Calculations on Ti₂Ru₄BeSi (space group I4₁/amd) with r²SCAN yield a net magnetic moment μ of 0.0 μB per atom.

Calculations on Cu3NbTe2S2 (space group Cmm2) with r²SCAN yield a net magnetic moment μ of 0.0 μB per atom.

With HSE, we obtain for TaReSi4 (space group F222) a net magnetic moment μ of 0.0 μB per atom.

Calculations on RbAuAl₂Te₄ (space group P2/m) with r²SCAN yield a net magnetic moment μ of 0.0 μB per atom.

Calculations on Pb₃As₄O₉ (space group R3) with HSE yield a net magnetic moment μ of 0.0 μB per atom.

With r²SCAN, we obtain for SrPbHg₆Ti₈O₂₄ (space group R3) a net magnetic moment μ of 0.0 μB per atom.

With r²SCAN, we obtain for AcNbO₄ (space group P2₁/c) a net magnetic moment μ of 0.0 μB per atom.

With r²SCAN, we obtain for Dy₂Cu₂Ge₃ (space group Cmcm) (remark: 4f moments left out) a net magnetic moment μ of 0.0 μB per atom.

With r²SCAN, we obtain for CrMoN₄ (space group P-6m2) a net magnetic moment μ of 0.0 μB per atom.

Calculations on LiGaMo₄O₈ (space group F-43m) with r²SCAN yield a net magnetic moment μ of 0.0 μB per atom.

Calculations on PdS (palladium sulfide) (space group P4₂/mmc) with r2SCAN+rVV10 yield a net magnetic moment μ of 0.0 μB per atom.

With r²SCAN, we obtain for ordered LiTa₀.₇₅Nb₀.₂₅O₃ (space group R3) a net magnetic moment μ of 0.0 μB per atom.

Calculations on Cs3Ti2O2Br7 (space group Cmcm) with r²SCAN yield a net magnetic moment μ of 0.0 μB per atom.

With r²SCAN, we obtain for CdSiSb₂ (space group I-42d) a net magnetic moment μ of 0.0 μB per atom.

With r2SCAN+rVV10, we obtain for Ti₃Ru₃AsP₂ (space group Cm) (remark: the magnetic order is undecided) a net magnetic moment μ of 0.0 μB per atom.

Calculations on Mg₈AlO (space group P3m1) with r²SCAN yield a net magnetic moment μ of 0.0 μB per atom.